compound	space group	system	functional	remark	result
YbTl3	-	(111)-oriented film, about 8 Å thick, with Pb for the outermost Tl	HSE06	4f levels left out	computed Eg 0.0 eV
CdSn2O2Br2	-	N_O center in a sheet, 10% N	HSE06	-	ionization potential 6.3 eV
MoPd12(001)	#204	11.0 Å film	r2SCAN	-	E_vac − EF 4.9 eV
ordered TiTa0.5Nb0.5C2	#166	neutral v_Ti center, 32-atom cell	BEEF-vdW	-	DOS near EF (about ±0.4 eV) 0.267 states/eV per atom
AuAg2Sn	I-4m2	-	PBEsol	-	formation enthalpy -0.1 eV per atom
Sr2FeAuO6	#148	-	r2SCAN	not the ground state	lattice parameter along the a axis 5.626 angstrom; cell parameter along the c axis 13.47 angstrom
In2Al3P3As2	Imm2	(100) surface, 8.1 Å film	r²SCAN+D3(BJ)-ATM	-	ionization potential 5.6 eV
IrTe5	-	(010)-oriented film, about 8 Å thick, with Se for the outermost Te	HSE06	-	computed Eg 0.0 eV
Ti3Co5Al2	#123	-	PBEsol	-	cell volume per atom 12 A^3/atom
FrKAu4P2	#119	Cd_Au center, 1 in 16	HSE06	-	computed maximum bandgap in the neighbourhood of the Fermi energy 1.162 eV; computed ε(lowest unoccupied) − ε(highest occupied) 0.000 eV
K2PdTe2	#71	-	r2SCAN	-	cell volume per atom 33 A^3/atom
Pd9Au2Zn	#123	Co_Pd center (site 1 of 4), 1 in 18	PBEsol	-	DOS near EF (about ±0.4 eV) 1.062 states/eV per atom; degree of spin polarisation around EF -12.88 %; net spin magnetisation per cell 3.251 Bohr magnetons; maximum site-projected spin moment 2.024 Bohr magnetons
ScAgZn2(110)	#216	6.8 Å film	r²SCAN+SOC	-	E_vac − EF 4.0 eV
Sr2Ag2NiO2Se2	I4/mmm	-	r2SCAN	-	total magnetic moment per atom 0.2 μ_B/atom
ScZr3Zn8	#156	neutral Sc_Zr center (next to 12 Zn and 4 Zr), 36-atom cell	r2SCAN	-	mean outward displacement of first-shell atoms from the defect site 0.006 angstrom; displacement d_max of the most displaced host atom 0.027 angstrom
Mg2InSbN4	Pmn21	Ag substituting for Mg, 1 in 16	LDA	-	computed maximum bandgap in the neighbourhood of the Fermi energy 0.568 eV; computed ε(lowest unoccupied) − ε(highest occupied) 0.047 eV
Rh3NiAl4	#123	neutral Rh_Al center (8-fold site), 32-atom cell	PBEsol	-	DOS near EF (about ±0.4 eV) 0.470 states/eV per atom
Pb4SnSe2Te3(010)	#12	8.9 Å film	HISS	-	computed direct band gap 1.635 eV
In2Al8N8SbAs	#81	-	HSE06	-	hole eff. mass (directional harmonic avg.) 2.015 mₑ; energy of mixing ΔE_mix (reference states: InAl4N4As and InAl4N4Sb, both in space group I-4) 5.731 meV/atom
Sn3SiO8	P2/m	-	r2SCAN	-	average nearest-neighbor distance around Sn (CN = 6) 2.047 angstrom
Pb2SnSSe2(100)	#44	8.5 Å film	HSE06	-	computed direct band gap 1.604 eV
BaCu4P2	#12	-	HSEsol+SOC	-	DOS near EF (about ±0.2 eV) 0.289 states/eV per atom
AuInSn	#216	-	r2SCAN	doubtful	DOS near EF (about ±0.4 eV) 0.365 states/eV per atom
Cs2CaCl2I2	I4/mmm	(100) surface, 5.4 Å film	GAM	doubtful: it includes the strain energy of another functional's geometry	surface energy 0.2 J m-2